β-Si3N4(0001) with 6.0 OH and 6.0 NH per nm², carrying the product of O-H* + Ru(tmm)(CO)3 → O-Ru(CO)3(tmm·H)*, reaction Ru(CO)3(tmm·H)* + H2 → RuH(CO)3(tmm·H)* + H* (with that H on an atom that held the fragment), 1.50 nm² supercell; r2SCAN+rVV10 (remark: the slab has a lower form); H–O bond length of the newly formed bond in the product: 0.99 Å; Ru–H bond length of the newly formed bond in the product: 1.65 Å
amorphous Al2O3 with 7.2 OH per 100 Å² of surface, reaction C3H9Si* + H2 → C3H10Si + H* at a full inhibitor layer of (diethylamino)trimethylsilane (bound by SiMe3(NEt2) + H* → SiC3H9* + C4H11N; 2.7 per nm²), 1.11 nm² supercell; r2SCAN+rVV10 (remark: one patch of a glass that a learned potential made; the slab has a lower form); H–O bond length of the newly formed bond in the product: 0.96 Å